Computed values

At the PW6B95-D3(BJ)//ωB97X-D3(BJ) level, the gas-phase reaction SiCl(CH3)3 + Si(NH2)(OSiH3)3 → Si(CH3)3(NH2) + SiCl(OSiH3)3 (second reactant: a molecular model of an amino group on oxide; surface modeled: silicon oxynitride) (remark: not checked against measurements) shows a TS enthalpy at 298 K relative to separated reactants (singlet pathway, step 2 of 2) of 29.9 kJ/mol.

At the PBE0-D3(BJ)//ωB97X-D3(BJ) level, the gas-phase oxidative-addition pathway from IrCl₃ + H₂ to IrH₂Cl₃ (remark: the same calculation in ωB97M-V missed its lab check on activation energies; DFT didn't confirm the whole path; strong spin-orbit coupling is left out) shows a TS enthalpy at 298 K relative to separated reactants (singlet pathway, step 2 of 2) of -33.8 kJ/mol.

At the r2SCAN-D4//ωB97X-D3(BJ) level, the gas-phase ligand exchange NiCp2 + AlCl3 → NiCpCl + AlCpCl2 (remark: not checked against measurements) shows an enthalpy of the activated complex at 298 K relative to the separated-reactant asymptote (triplet route, elementary step 1 of 2) of -30.9 kJ/mol.

According to ωB97M-V//ωB97X-D3(BJ), the gas-phase ligand exchange Ir(EtCp)(chd) + Al(CH3)3 → Ir(CH3)(chd) + Al(EtCp)(CH3)2 (chd: 1,3-cyclohexadiene) (remark: not checked against measurements) has a TS enthalpy at 298 K relative to separated reactants (singlet pathway, step 1 of 2) of 90.3 kJ/mol.

According to ωB97M-V//ωB97X-D3(BJ), the gas-phase ligand-exchange reaction Ti(CH₃)Cl₃ + AlH₃ → TiHCl₃ + AlH₂(CH₃) (remark: not checked against measurements; a lower saddle may exist) has a TS enthalpy at 298 K relative to separated reactants (singlet pathway, step 2 of 2) of -37.3 kJ/mol.

According to ωB97M-V//ωB97X-D3(BJ), the gas-phase ligand exchange Cu(Me-amd) + AlCl3 → CuCl + Al(Me-amd)Cl2 (Me-amd: N,N'-dimethylacetamidinate) (remark: not checked against measurements) has a TS enthalpy at 298 K relative to separated reactants (singlet pathway, step 2 of 2) of -229.5 kJ/mol.

According to PBE0-D3(BJ)//ωB97X-D3(BJ), the gas-phase oxidative addition Ir(EtCp) + CH4 → IrH(EtCp)(CH3) (remark: the same calculation in ωB97M-V missed its lab check on activation energies; strong spin-orbit coupling is left out) has a TS enthalpy at 298 K relative to separated reactants (singlet pathway, step 2 of 2) of -57.2 kJ/mol.

At the PBE0-D3(BJ)//ωB97X-D3(BJ) level, the gas-phase ligand exchange Nb(CH3O)5 + SiH2Cl2 → Nb(CH3O)4Cl + SiH2ClOCH3 (remark: not checked against measurements; a lower saddle may exist) shows a TS enthalpy at 298 K relative to separated reactants (singlet pathway, step 2 of 2) of -36.8 kJ/mol.